First-principles data

With DFT (PBE), we obtain for orthorhombic rubidium trisulfide [Cmc21] (+1% isotropic strain within the (100) plane) a maximum first-shell bond length around rubidium of 3.888 Å and a strain perpendicular to the (100) plane of -0.670 %. Calculations on orthorhombic Rb5Cl3Br2 [Immm] (-0.5% isotropic strain within the (001) plane) with DFT (PBEsol) yield a maximum first-shell bond length around rubidium of 3.417 Å and a strain perpendicular to the (001) plane of 0.415 %.